First-principles data

DFT-PBEsol gives a sheet of hafnium(IV) sulfide (uniaxial strain ε$_{xx}$ = +1%, x ∥ shortest lattice vector) a ⟨d$_{NN}$⟩ of 2.524 Å, a vertical height h between the lowest and highest atoms of 2.875 Å, a minimum first-shell coordination distance d$_{min}$ of Hf of 2.524 Å, a longest Hf bond length in the first coordination shell of 2.533 Å and an in-plane lateral strain of -0.188 %. DFT-PBE gives C$_6$Nb$_2$SrTa [Cm] (under biaxial strain of -3.6% in the (010) plane, other dimensions fixed) a ⟨d$_{NN}$⟩ of 1.714 Å, a minimum first-shell coordination distance d$_{min}$ of Sr of 2.639 Å and a longest Sr bond length in the first coordination shell of 2.714 Å. DFT-PBEsol gives Y2O3 [P-421c] (on the lattice of Bi2O3) a ⟨d$_{NN}$⟩ of 2.149 Å and an average distance from the Y site to its 5 nearest neighbors of 2.204 Å. DFT-PBE predicts that Hf$_2$NaO$_6$Sc [I$\bar{4}$2m] (in the unit cell of NaScTi$_2$O$_6$) has a ⟨d$_{NN}$⟩ of 2.037 Å and an average distance from the Hf site to its 6 nearest neighbors of 1.983 Å. DFT-PBEsol predicts that K$_2$O$_2$Pd [Immm] (in the unit cell of Ag$_2$PdO$_2$) has a ⟨d$_{NN}$⟩ of 2.101 Å and an average distance from the K site to its 2 nearest neighbors of 2.286 Å. DFT-PBEsol predicts that magnesium chromate(VI) [Cmcm] (+2% strain along the [001] axis, no transverse cell relaxation) has a ⟨d$_{NN}$⟩ of 1.713 Å, a minimum first-shell coordination distance d$_{min}$ of Mg of 2.063 Å and a longest Mg bond length in the first coordination shell of 2.122 Å. DFT-PBE predicts that a sheet of lead monoselenide (biaxial strain ε$_∥$ = +1.2%) has a ⟨d$_{NN}$⟩ of 2.808 Å, a vertical height h between the lowest and highest atoms of 2.867 Å, a minimum first-shell coordination distance d$_{min}$ of Se of 2.808 Å and a longest Se bond length in the first coordination shell of 3.151 Å. DFT-PBEsol gives MgO$_4$Sn$_3$ [Pm] (in the unit cell of MgZn$_3$O$_4$) a ⟨d$_{NN}$⟩ of 2.000 Å and an average distance from the Sn site to its 4 nearest neighbors of 2.200 Å.